First-principles data

SrSc2HfO6 (P4/mmm); GGA-PBE; hole effective mass (harmonic mean over directions): 1.032 m0
Ru2CoSn (P4/mmm); GGA-PBEsol; mean density of states in a window of roughly ±0.4 eV centred on EF: 1.300 states/eV per atom; spin polarization near EF: -24.45 %; highest spin moment of any atom: 1.914 μ_B; energy relative to the ordered Fm-3m structure: 59.35 meV per atom
orthorhombic LiHS (Pcca); MS2; calculated bandgap energy: 4.1 eV
tetragonal NaLaTi2O6 (P4/mmm); SevenNet-0 (machine-learned potential); C44: 72.64 GPa; Hill-averaged Poisson ratio: 0.292; longitudinal sound velocity vl (polycrystalline): 7.615 km s⁻¹; transverse wave speed cT in a polycrystalline solid: 4.126 km s⁻¹; θD from elastic constants: 599.2 K
CuBr, two-dimensional structure; GGA-PBE; calculated Eg (direct): 1.684 eV
SnSi3Ge4 (P-43m), -2.25% biaxial strain in the (111) plane; GFN1-xTB (tight binding); strain energy per atom: 10.62 meV per atom; average in-plane normal stress (+ tensile, − compressive): -3.078 GPa
hexagonal WTiP2I2 (P-6m2); rev-vdW-DF2; D_calc: 6.224 g cm⁻³; mean distance to the closest neighbouring atom: 2.596 Å; cell parameter a: 3.692 Å; c-axis lattice parameter: 12.37 Å; average nearest-neighbor distance at the 6-coordinate Ti site: 2.429 Å
hexagonal PdSe2 (P6_3/mmc), at 3 GPa; AM05; mean density of states in a window of roughly ±0.2 eV centred on EF: 0.562 states/eV per atom